{"formula": "Sr2InF7", "sg": "P2_1/c", "xc": "r2SCAN", "electron DOS effective mass [mₑ]": 0.61, "conduction band effective density of states N_c at 300 K [cm⁻³]": 1.2e+19, "energy of the next conduction band above the lowest one [eV]": 0.68, "hole DOS mass m_dh [mₑ]": 26, "N_V (300 K) [cm⁻³]": 3.4e+21, "energy separation ΔE to the next valence band [eV]": 0.00}
{"formula": "CaCoF5", "sg": "C2/m", "xc": "r2SCAN+U", "net spin moment [Bohr magnetons per atom]": 0.00}
{"formula": "ZrPd6Pt2", "sg": "P42/mnm", "xc": "r2SCAN", "Zr 4d orbital occupancy per atom": 2.7, "occupied Zr 4d band centre relative to E_F [eV]": -3.25, "Pd 4d orbital occupancy per atom": 9.3, "occupied Pd 4d band centre relative to E_F [eV]": -2.71, "Pt 5d orbital occupancy per atom": 9.0, "occupied Pt 5d band centre relative to E_F [eV]": -3.02}
{"formula": "CaRhAs", "sg": "I4/mmm", "xc": "r2SCAN", "CIE 1976 lightness": 72, "a*": -5, "color parameter b*": 1, "chroma in the CIE L*a*b* colour space": 5}
{"formula": "hexagonal LiZnSb", "sg": "P63mc", "xc": "r2SCAN", "Zn 3d orbital occupancy per atom": 10, "band center ε_3d − E_VBM of occupied Zn states [eV]": -7.95, "Sb 5s orbital occupancy per atom": 1.7, "band center ε_5s − E_VBM of occupied Sb states [eV]": -9.86, "Sb 5p orbital occupancy per atom": 4.6, "band center ε_5p − E_VBM of occupied Sb states [eV]": -3.04}
{"formula": "Sr2Ag7In", "sg": "P-4m2", "xc": "r2SCAN", "interband part of Im ε(ω) at a photon energy of 3 eV": 2.9, "interband part of Im ε(ω) at a photon energy of 5 eV": 3.4}
{"formula": "Hf2Nb4Ga3C3", "sg": "C2/c", "xc": "r2SCAN", "Hf 5d orbital occupancy per atom": 2.9, "occupied Hf 5d band centre relative to E_F [eV]": -3.16, "Nb 4d orbital occupancy per atom": 4.1, "occupied Nb 4d band centre relative to E_F [eV]": -3.23, "Ga 4s orbital occupancy per atom": 1.1, "occupied Ga 4s band centre relative to E_F [eV]": -6.44}
{"formula": "La2FeN2", "sg": "I4/mmm", "xc": "r2SCAN", "mean imaginary part of the interband dielectric function from 800 to 2500 nm": 10}
{"formula": "La2NCl2F", "sg": "Ibam", "xc": "r2SCAN", "Cl 3p orbital occupancy per atom": 5.5, "band center ε_3p − E_VBM of occupied Cl states [eV]": -3.16, "F 2p orbital occupancy per atom": 5.5, "band center ε_2p − E_VBM of occupied F states [eV]": -5.35}
{"formula": "BaPd4Au8", "sg": "I4/mmm", "xc": "r2SCAN", "bulk modulus K [GPa]": 122}
{"formula": "La6CoPtAu2", "sg": "P2_1/c", "xc": "r2SCAN", "ρλ product along the least favorable axis [×10⁻¹⁶ Ω m²]": 34.9}
{"formula": "K3CeSc2S6", "sg": "C2/m", "xc": "r2SCAN shifted to the HSE06 gap", "calculated optical absorption onset relative to E_g [eV]": 0.08, "direct absorption onset at α = 10 μm⁻¹ [eV]": 5.28, "direct optical absorption coefficient α at λ = 589 nm [per μm]": 0.00, "theoretical maximum power conversion efficiency of a 0.5 μm thick solar cell from direct absorption [%]": 5.5}
{"formula": "Cs2CdCr4O14·2H2O", "sg": "P-1", "xc": "r2SCAN", "dE_g/dP [meV/GPa]": -32.5, "calculated derivative of the band gap with respect to ln V [eV]": 0.72, "calculated dE_g^dir/d ln V [eV]": 0.80, "K [GPa]": 22.1}
{"formula": "DyFe2Si2", "sg": "I4/mmm", "xc": "r2SCAN", "CIE 1976 lightness": 73, "a*": 0.00, "color parameter b*": 6, "chroma in the CIE L*a*b* colour space": 6}
{"formula": "Mo2RuPd", "sg": "I4/mmm", "xc": "r2SCAN", "width of the hyperbolic region [eV]": 0.00, "mean imaginary part of the interband dielectric function from 800 to 2500 nm": 45}
{"formula": "Li2MgHfO4", "sg": "I-4m2", "xc": "r2SCAN", "average Li Bader charge [e]": 0.90, "average Mg Bader charge [e]": 1.75, "average Hf Bader charge [e]": 2.66, "average O Bader charge [e]": -1.55}
{"formula": "SrPd2GaAl", "sg": "P4/nmm", "xc": "r2SCAN", "width of the hyperbolic region [eV]": 0.00, "mean imaginary part of the interband dielectric function from 800 to 2500 nm": 44}
{"formula": "BaIr2Sn2", "sg": "P4/nmm", "xc": "r2SCAN", "modulus of rigidity (G) [GPa]": 36.1, "Young's modulus [GPa]": 97.2, "Poisson's coefficient ν": 0.35, "density ρ [g/cm3]": 10.8, "K [GPa]": 105, "universal anisotropic index": 0.09}
{"formula": "Ni2CoTi3(PO4)6", "sg": "P1", "xc": "r2SCAN+U", "formation energy [eV per atom]": -2.52}
{"formula": "PbYInCl6", "sg": "P-31c", "xc": "r2SCAN+rVV10", "m_e* in the ab plane [mₑ]": 1.4, "electron effective mass along [001] [mₑ]": 3.0}
{"formula": "NbPd5Zn4", "sg": "P4/mmm", "xc": "r2SCAN", "bulk modulus K [GPa]": 170}
{"formula": "Ba2CeThP4", "sg": "P2/m", "xc": "r2SCAN+rVV10", "calculated energy band gap [eV]": 0.69}
{"formula": "La6OsO12", "sg": "R-3", "xc": "r2SCAN", "O 2p orbital occupancy per atom": 4.8, "band center ε_2p − E_VBM of occupied O states [eV]": -2.63}
{"formula": "GdZn2", "sg": "Imma", "xc": "r2SCAN", "local magnetic moment on Gd [μ_B]": 7.26}
{"formula": "Ba5Zn4Al", "sg": "P4/mmm", "xc": "r2SCAN", "average atomic basin volume of barium from Bader analysis [Å3]": 31.2, "average atomic basin volume of zinc from Bader analysis [Å3]": 36.5, "average atomic basin volume of aluminum from Bader analysis [Å3]": 40.8}
{"formula": "MoNi2Rh", "sg": "Pnma", "xc": "r2SCAN", "interband part of Im ε(ω) at a photon energy of 0.5 eV": 70, "interband part of Im ε(ω) at a photon energy of 0.75 eV": 75, "interband part of Im ε(ω) at a photon energy of 1 eV": 58, "interband part of Im ε(ω) at a photon energy of 1.25 eV": 45, "interband part of Im ε(ω) at a photon energy of 1.5 eV": 43, "interband part of Im ε(ω) at a photon energy of 2 eV": 50}
{"formula": "FeRh3Ga2", "sg": "P4/mmm", "xc": "r2SCAN", "Fermi-level DOS projected onto Fe 3d orbitals (per eV per Fe atom)": 0.72, "Fermi-level DOS projected onto Rh 4d orbitals (per eV per Rh atom)": 0.37, "Fermi-level DOS projected onto Ga 4s orbitals (per eV per Ga atom)": 0.016, "Fermi-level DOS projected onto Ga 4p orbitals (per eV per Ga atom)": 0.11}
{"formula": "Ag2SF", "sg": "Imma", "xc": "r2SCAN", "Ag 4d orbital occupancy per atom": 9.7, "occupied Ag 4d band centre relative to E_F [eV]": -3.38, "S 3p orbital occupancy per atom": 4.7, "occupied S 3p band centre relative to E_F [eV]": -3.44, "F 2p orbital occupancy per atom": 5.7, "occupied F 2p band centre relative to E_F [eV]": -4.57}
{"formula": "La2NiPN", "sg": "P2_1/m", "xc": "r2SCAN", "average atomic basin volume of lanthanum from Bader analysis [Å3]": 21.2, "average atomic basin volume of nickel from Bader analysis [Å3]": 14.2, "average atomic basin volume of phosphorus from Bader analysis [Å3]": 26.3, "average atomic basin volume of nitrogen from Bader analysis [Å3]": 14.6}
{"formula": "Ti4Fe5Zn", "sg": "P4/mmm", "xc": "r2SCAN", "real part of the dielectric function at 633 nm": 4.2, "Im(ε) at 633 nm": 16}
{"formula": "Y2Rh5SnB2", "sg": "P4/mbm", "xc": "r2SCAN", "interband part of Im ε(ω) at a photon energy of 0.5 eV": 51, "interband part of Im ε(ω) at a photon energy of 0.75 eV": 40, "interband part of Im ε(ω) at a photon energy of 1 eV": 30, "interband part of Im ε(ω) at a photon energy of 1.25 eV": 23, "interband part of Im ε(ω) at a photon energy of 1.5 eV": 18, "interband part of Im ε(ω) at a photon energy of 2 eV": 18}
{"formula": "Ni3Cu2", "sg": "R-3m", "xc": "r2SCAN", "net spin moment [Bohr magnetons per atom]": 0.35}